InCuGa2O4 (P-6m2), point defect In_{Cu}[0], 32-atom supercell, referenced to the pure elements | MACE-MPA-0 (machine-learned potential) | formation energy 0.9 eV
ZrTa3Si2 (Pmc21), point defect Zr_{Ta}[0] (next to 4 Si, 7 Ta and 4 Zr), 24-atom supercell, referenced to the pure elements | PET-MAD-S 1.6 (machine-learned potential) | formation energy -0.2 eV
In3Ga2AlN6 (P3m1), point defect V_{N}[0] (site 2 of 6), 36-atom supercell, referenced to the pure elements | DFT-PBE | formation energy 1.1 eV
1T-niobium disulfide, point defect V_{Nb}[0], (0001) biaxial strain ε = +1%, 27-atom cell, Nb-rich limit | PBE+D3(BJ) | formation energy 4.3 eV
β-silicon nitride, point defect V_{Si}[0], N-rich limit, 42-atom supercell | DFT-PBEsol | formation energy 9.0 eV
Zn2GaAl3O8 (R-3m), neutral Ga-on-Zn antisite, 28-atom cell, from the pure elements | DFT-PBEsol | formation energy 1.5 eV
CsHg2 (Fd-3m), point defect Hg_{i}[0], Hg-rich limit, 24-atom supercell | revTPSS (remark: doubtful: it includes the strain energy of another functional's geometry) | formation energy -0.7 eV
InGa2P3 (P3m1), point defect O_{i}[0], 24-atom supercell, referenced to the pure elements | SevenNet-0 (machine-learned potential) (remark: doubtful) | formation energy -1.2 eV
cubic antiperovskite MgCNi3, point defect V_{C}[0], 35-atom supercell, referenced to the pure elements | DFT-PBE | formation energy -0.2 eV
InGaAlAs3 (P3m1), point defect V_{Al}[0], 24-atom supercell, referenced to the pure elements | DFT-PBEsol | formation energy 3.4 eV
TiW2HfSi4 (Pmm2), neutral Ti-on-W antisite (site 1 of 2), 32-atom cell, from the pure elements | DFT (LDA) | formation energy -0.9 eV
WSeTe (Cm), point defect V_{Te}[0] (site 2 of 4), 24-atom supercell, referenced to the pure elements | PET-OMAD-S (machine-learned potential) (remark: doubtful: it includes the strain energy of another functional's geometry) | formation energy 3.1 eV
SnGeO4 (Cmmm), point defect Ge_{Sn}[0], 24-atom supercell, referenced to the pure elements | PET-OMAD-S+D3(BJ) (machine-learned potential) | formation energy 0.1 eV
Si2GeN4 (Imma), point defect V_{N}[0] (next to 2 Ge and 2 Si), 28-atom supercell, referenced to the pure elements | DFT-PBE | formation energy 3.6 eV
K2TaNbO6 (P4/mmm), point defect Nb_{Ta}[0], 40-atom supercell, referenced to the pure elements | SevenNet-l3i5+D3(BJ) (machine-learned potential) | formation energy 1.2 eV
ScBiAl2O6 (R3), neutral Al vacancy (site 2 of 2), 40-atom cell, from the pure elements | WC (remark: doubtful: it includes the strain energy of another functional's geometry) | formation energy 9.5 eV
Li2AuGe (F-43m), point defect Au_{Li}[0] (next to 4 Ge and 4 Li), 32-atom supercell, referenced to the pure elements | LAK (remark: doubtful: it includes the strain energy of another functional's geometry) | formation energy 1.3 eV
sodium manganese dioxide (P-1), point defect V_{Mn}[0], 24-atom supercell, referenced to the pure elements | DFT-PBE (remark: doubtful: it includes the strain energy of another functional's geometry) | formation energy 3.7 eV
Mo3S4SeTe (Cm), point defect Se_{S}[0] (site 2 of 4), 27-atom supercell, referenced to the pure elements | r2SCAN+D3(BJ) | formation energy 0.5 eV
MnZnO2 (P1), neutral Zn vacancy (site 1 of 2), 32-atom cell, from the pure elements | DFT-PBE | formation energy 1.9 eV
PtCuAl3 (P3m1), point defect Cu_{Al}[0] (next to 6 Al, 3 Cu and 2 Pt), 30-atom supercell, referenced to the pure elements | MACE-MPA-0 (machine-learned potential) | formation energy 0.5 eV
PbGeO4 (Pmn21), point defect Ge_{Pb}[0], 24-atom supercell, referenced to the pure elements | PBE+D3(BJ) (remark: doubtful: it includes the strain energy of another functional's geometry) | formation energy -2.8 eV
Ta5NbN6 (Pm), point defect Nb_{Ta}[0] (site 5 of 5), 24-atom supercell, referenced to the pure elements | SevenNet-0 (machine-learned potential) | formation energy 0.2 eV
YPtCd (I4mm), point defect V_{Cd}[0], 27-atom supercell, referenced to the pure elements | PET-OMat-S (machine-learned potential) | formation energy 0.1 eV